Calculated properties

With GFN1-xTB (tight binding), we obtain for monoclinic TlTi5Se8 (C2/m, #12) (remark: doubtful: it relaxed to a cell whose proportions differ from the given one's by over 8%) a D(E) averaged from about 0.4 eV below to about 0.4 eV above E_F of 1.698 states/eV per atom.
With r²SCAN, we obtain for monoclinic Pd6BiSb3Se4 (Cm, #8) a D(E) averaged from about 0.4 eV below to about 0.4 eV above E_F of 0.316 states/eV per atom.
Calculations on O substituting for N in Cu2NF (P-4m2) (1 in 8) with PBEsol yield a D(E) averaged from about 0.4 eV below to about 0.4 eV above E_F of 0.397 states/eV per atom.
Calculations on a Pb substitutional on Al (site 2 of 3) in trigonal InAl5As6 (P-3m1, #164) (20% Pb) with MS2 yield a D(E) averaged from about 0.4 eV below to about 0.4 eV above E_F of 0.322 states/eV per atom.
Calculations on a neutral Zr-site vacancy in orthorhombic ZrMoS4 (Pmma, #51) (24-atom cell) with PBE+D3(BJ) yield a D(E) averaged from about 0.4 eV below to about 0.4 eV above E_F of 0.582 states/eV per atom.
Calculations on a neutral Pt interstitial in PtTe2 (P-3m1) (27-atom cell) with PBEsol yield a D(E) averaged from about 0.4 eV below to about 0.4 eV above E_F of 0.437 states/eV per atom.
Calculations on trigonal palladium silicide (P31m, #157) with PBEsol yield a D(E) averaged from about 0.4 eV below to about 0.4 eV above E_F of 0.203 states/eV per atom.
Calculations on cubic TaMo (Pm-3m, #221) with PBE (remark: doubtful) yield a D(E) averaged from about 0.4 eV below to about 0.4 eV above E_F of 0.664 states/eV per atom.
Calculations on a neutral Al antisite on the Ta site in orthorhombic TiTa2NbAl12 (Pmmm, #47) (32-atom cell) with PBE (remark: doubtful: the average over energy may be far from the value at the Fermi level itself, and can even change the other way) yield a D(E) averaged from about 0.4 eV below to about 0.4 eV above E_F of 0.307 states/eV per atom.
Calculations on a neutral Hf antisite on the Ta site in trigonal HfTaSe4 (P-3m1, #164) (24-atom cell) with r²SCAN+rVV10 yield a D(E) averaged from about 0.4 eV below to about 0.4 eV above E_F of 0.303 states/eV per atom.
Calculations on the neutral Mo self-interstitial in trigonal TaMoSe3Te (P3m1, #156) (24-atom cell) with r²SCAN+rVV10 yield a D(E) averaged from about 0.4 eV below to about 0.4 eV above E_F of 0.447 states/eV per atom.
With LDA, we obtain for a neutral Te antisite on the Mn site (next to 6 Te) in trigonal Mn3SeTe2 (P-3m1, #164) (24-atom cell) a D(E) averaged from about 0.4 eV below to about 0.4 eV above E_F of 0.928 states/eV per atom, an electron spin polarization in an energy window around E_F of -44.11 %, a net spin magnetic moment per cell of 42.34 μB and a maximum spin magnetic moment on a single atom of 3.703 μB.
Calculations on a neutral Te antisite on the Mo site in hexagonal MoNbTe4 (P-6m2, #187) (24-atom cell) with rev-vdW-DF2 (remark: doubtful) yield a D(E) averaged from about 0.4 eV below to about 0.4 eV above E_F of 0.700 states/eV per atom.
Calculations on a neutral Pt-site vacancy in rhombohedral IrPt (R-3m, #166) (32-atom cell) with PBEsol yield a D(E) averaged from about 0.4 eV below to about 0.4 eV above E_F of 1.268 states/eV per atom.
Calculations on rhombohedral CoNiSi4 (R-3m, #166) with RPBE yield a D(E) averaged from about 0.4 eV below to about 0.4 eV above E_F of 0.204 states/eV per atom.
With PBEsol, we obtain for Mo3GeSi5 (Cm) a D(E) averaged from about 0.4 eV below to about 0.4 eV above E_F of 0.140 states/eV per atom.
With LDA, we obtain for a neutral Se-site vacancy in hexagonal ZrSeTe (P-6m2, #187) (24-atom cell) a D(E) averaged from about 0.4 eV below to about 0.4 eV above E_F of 0.501 states/eV per atom.
With PBE, we obtain for a neutral Pt-site vacancy (next to 1 Se and 5 Te) in monoclinic Pt3Se2Te4 (Cm, #8) (27-atom cell) (remark: doubtful: the average over energy may be far from the value at the Fermi level itself, and can even change the other way) a D(E) averaged from about 0.4 eV below to about 0.4 eV above E_F of 0.353 states/eV per atom.
Calculations on Nb2O3Se (P3m1) with vdW-DF-C09 yield a D(E) averaged from about 0.4 eV below to about 0.4 eV above E_F of 0.686 states/eV per atom.
With PBEsol, we obtain for the neutral P self-interstitial in tetragonal ZrCuSiP (P4/nmm, #129) (32-atom cell) a D(E) averaged from about 0.4 eV below to about 0.4 eV above E_F of 0.316 states/eV per atom.
Calculations on a Ge substitutional on P in hexagonal Ca2Sc2CP2 (P-6m2, #187) (12.5% Ge) with LDA yield a D(E) averaged from about 0.4 eV below to about 0.4 eV above E_F of 0.372 states/eV per atom.
Calculations on A15 Ti3Ir with PBEsol yield a D(E) averaged from about 0.4 eV below to about 0.4 eV above E_F of 1.272 states/eV per atom.
With PBEsol, we obtain for Sb substituting for Te in Ti3Se4Te2 (P-3m1) (1 in 8) a D(E) averaged from about 0.4 eV below to about 0.4 eV above E_F of 0.432 states/eV per atom.
With PBE, we obtain for a Bi substitutional on vanadium in monoclinic Hf2TiVN4 (P2/m, #10) (1 in 4) (remark: doubtful) a D(E) averaged from about 0.4 eV below to about 0.4 eV above E_F of 0.376 states/eV per atom, a net spin magnetic moment per cell of 1.501 μB and a maximum spin magnetic moment on a single atom of 1.525 μB.
Calculations on a C substitutional on N in hexagonal tantalum nitride (P63/mmc, #194) (1 in 18) with PBEsol yield a D(E) averaged from about 0.4 eV below to about 0.4 eV above E_F of 0.204 states/eV per atom.
With PBEsol, we obtain for a neutral Ir-site vacancy in tetragonal Re3Ir (I4/mmm, #139) (32-atom cell) a D(E) averaged from about 0.4 eV below to about 0.4 eV above E_F of 0.781 states/eV per atom.
With r²SCAN, we obtain for orthorhombic ordered Ni2Ge0.5Si0.5 (Pmn21, #31) a D(E) averaged from about 0.4 eV below to about 0.4 eV above E_F of 0.407 states/eV per atom.
Calculations on Sn4Ge7Si (P3m1) with r²SCAN yield a D(E) averaged from about 0.4 eV below to about 0.4 eV above E_F of 0.112 states/eV per atom.
With r²SCAN+rVV10, we obtain for a two-dimensional crystal of HfSn3Te4S4 a D(E) averaged from about 0.4 eV below to about 0.4 eV above E_F of 0.174 states/eV per atom.
Calculations on a neutral Si antisite on the Ge site in tetragonal ordered HfVGe0.5Si0.5 (P4mm, #99) (24-atom cell) with LDA yield a D(E) averaged from about 0.4 eV below to about 0.4 eV above E_F of 0.468 states/eV per atom.
With PBE, we obtain for a neutral Si-site vacancy (site 5 of 5) in rhombohedral ordered Sn0.375Si0.625 (R3m, #160) (32-atom cell) a D(E) averaged from about 0.4 eV below to about 0.4 eV above E_F of 0.169 states/eV per atom.
With WC, we obtain for Laves phase CsBi2 (remark: doubtful) a D(E) averaged from about 0.4 eV below to about 0.4 eV above E_F of 0.356 states/eV per atom.